Computed values

Crystal & Space group & System & Functional & Remark & Result \\
\hline
La5Ag2Sb & I4/mcm & neutral La vacancy (12-fold site), 32-atom cell & DFT-r2SCAN & - & mean outward NN displacement Δr around the defect -0.084 Å; maximum host-atom displacement 0.587 Å \\
Co2Ga2Ge & P-3m1 & (10-10) surface, 13.7 Å film & DFT-PBEsol & - & electron work function 4.61 eV \\
orthorhombic MoWRu$_4$Ni$_4$ intermetallic & Amm2, no. 38 & - & DFT-r2SCAN & - & mass per unit volume 11.94 g/cm3; mean nearest-neighbor separation 2.580 Å; lattice parameter a 3.731 Å; unit-cell edge length b 3.732 Å; unit-cell parameter c 18.36 Å; average distance from Mo to its 12 nearest neighbors 2.670 Å \\
monoclinic hafnium zirconium titanium selenide Hf$_2$Zr$_2$TiSe$_{10}$ & Cm, no. 8 & - & HSE06+D3 & - & average interlayer distance d 6.293 Å \\
rhombohedral Y$_3$Rh$_2$ intermetallic & R$\bar{3}$, no. 148 & - & DFT-r2SCAN & - & lattice parameter a 8.592 Å; unit-cell parameter c 16.43 Å \\
Cs3K3H4F2 & C2 & - & SCAN+rVV10 & doubtful & directional harmonic mean hole mass ⟨1/m$_h$*⟩⁻¹ 1.312 m0 \\
scandium tantalum niobium carbide Sc$_3$Ta$_2$NbC$_6$ & - & (010)-oriented film, ~14 Å thick ({11-20} of the parent hexagonal lattice) & DFT-r2SCAN & - & electron work function 3.77 eV \\
TaNbCo2 & P21/m & - & MACE-MPA-0 (machine-learned potential) & - & minimum optical phonon frequency ω$_{min}$ at the Γ point (imaginary modes negative) 47.11 cm⁻¹ \\
tetragonal Y$_2$CuAl$_7$ intermetallic & P4mm, no. 99 & neutral Al-site vacancy (VAl) (site 1 of 5), vs. pure elements, 30 atoms/cell & DFT-r2SCAN & - & defect formation enthalpy ΔH$_f$ 0.72 eV \\
orthorhombic SrNbNO$_2$ & Ima2, no. 46 & Ge at the N position (GeN), 1 in every 6 substituted & DFT-r2SCAN & - & lattice parameter a 8.021 Å; unit-cell edge length b 5.969 Å; unit-cell parameter c 5.972 Å; average distance from the dopant atom to the nearest neighboring atom 2.408 Å; per-atom volume change ΔV/V$_0$ 6.080 % \\
rhombohedral Ti$_4$Co$_3$Pd intermetallic & R$\bar{3}$m, no. 166 & - & TM & - & density of states N(E) averaged over approximately E$_F$ ± 0.4 eV 1.026 states/eV per atom; spin polarisation in the vicinity of the Fermi level 18.50 %; max. atomic spin moment m$_s$ 1.184 Bohr magnetons \\
tetragonal MgSc$_3$Pd$_2$ intermetallic & P4/mmm, no. 123 & (110)-oriented surface, 4.7 Å slab & r2SCAN+D3(BJ)-ATM & - & surface energy 1.38 J m⁻² \\
monoclinic vanadium oxytrifluoride (VOF$_3$) & P2$_1$/c, no. 14 & 2D form, 2-layer & r2SCAN+D3(BJ) & - & IP 10.29 eV \\
orthorhombic Ti$_7$Rh intermetallic & Immm, no. 71 & - & vdW-DF3-opt2 & - & density of states N(E) averaged over approximately E$_F$ ± 0.2 eV 1.408 states/eV per atom \\
tetragonal Mg$_2$Au$_3$Bi intermetallic & P4/mmm, no. 123 & Ge at the Bi position (GeBi), 1 in every 4 substituted & DFT-r2SCAN & - & density of states N(E) averaged over approximately E$_F$ ± 0.4 eV 0.351 states/eV per atom \\
orthorhombic lanthanum copper arsenide LaCuAs & Cmcm, no. 63 & - & vdW-DF-cx & - & theoretical energy gap 0.00 eV \\
tetragonal calcium zirconium iridium silicide CaZrIr$_4$Si$_4$ & P4/mmm, no. 123 & Pd at the Ir position (PdIr), 1 in every 12 substituted & BEEF-vdW & - & density of states N(E) averaged over approximately E$_F$ ± 0.4 eV 0.335 states/eV per atom \\
monoclinic iridium tin selenide IrSnSe & P2$_1$/c, no. 14 & - & DFT-r2SCAN & - & m$_e$* 2.07 m0 \\
rhombohedral carbon (C) & R$\bar{3}$m, no. 166 & substitutional S (SC) (site 1 of 2), 3.57% S-doped & r2SCAN+rVV10 & - & lattice parameter a 2.474 Å; unit-cell parameter c 21.52 Å; mean distance between the dopant and its 3 nearest neighbours 1.717 Å; per-atom volume change ΔV/V$_0$ 5.656 % \\
cubic ScHfIrPd intermetallic & F$\bar{4}$3m, no. 216 & (110)-oriented surface, 11.5 Å slab & DFT-r2SCAN & - & mean nearest-neighbor separation 2.729 Å; slab thickness d between the centres of the outermost atoms 9.519 Å; minimum nearest-neighbour distance 2.607 Å \\
lanthanum aluminum germanide LaAl$_2$Ge$_2$ & - & (11$\bar{2}$0)-oriented film, ~8 Å thick, outermost La replaced by Mg & DFT-PBEsol & - & electron work function 4.08 eV \\
SbSeCl & R-3m & sheet, 1 layer & TASK & doubtful & IP 6.81 eV \\
chalcopyrite silver aluminum sulfide & I$\bar{4}$2d, no. 122 & In at the Ag position (InAg), 1 in every 8 substituted & r2SCAN+rVV10 & - & substitutional energy 1.16 eV \\
monoclinic Cd$_3$Zn$_2$SSe$_4$ & Cm, no. 8 & neutral Se-site vacancy (VSe) (next to 3 Cd and 1 Zn), 30-atom simulation cell & DFT-HSE06 & - & theoretical maximum gap around the Fermi energy 1.845 eV; theoretical energy separation between the highest filled and lowest empty states 1.845 eV \\
Cd2SeTe & P4/nmm & (100) surface, 6.2 Å film & DFT (LDA) & - & electron work function 5.18 eV \\
orthorhombic SrAu$_3$Sn$_3$ intermetallic & Pmmn, no. 59 & (010)-oriented surface, 11.2 Å slab & HSEsol & - & density of states N(E) averaged over approximately E$_F$ ± 0.2 eV 0.279 states/eV per atom \\
monoclinic Pb$_3$S$_2$Se & P2$_1$/m, no. 11 & (010)-oriented surface, 4.2 Å slab & DFT-PBEsol & - & IP 4.82 eV \\
Rb2K2OBr2 & I4/mmm & (100) surface, 10.3 Å film & HISS & - & theoretical energy gap 2.60 eV \\
monoclinic CoNi$_3$Cu$_{10}$ intermetallic & C2, no. 5 & - & DFT-HSE06 & - & magnetization M 0.20 μ_B/atom \\
tetragonal indium gallium tungsten oxide InGaWO$_6$ & P$\bar{4}$2$_1$m, no. 113 & - & vdW-DF-cx & - & directional harmonic mean hole mass ⟨1/m$_h$*⟩⁻¹ 1.884 m0 \\
monoclinic CaMgSn$_2$P$_4$O$_{16}$ & C2/m, no. 12 & - & PBEsol+D3(BJ) & doubtful: it includes the strain energy of another functional's geometry & mixing enthalpy with respect to C2/m CaSnP$_2$O$_8$ and C2/m MgSnP$_2$O$_8$ 18.21 meV/atom \\
YRuSn2 & - & (001) film, about 11 Å thick (on the ordered crystal's own axes) & DFT-r2SCAN & - & density of states N(E) averaged over approximately E$_F$ ± 0.2 eV 0.510 states/eV per atom \\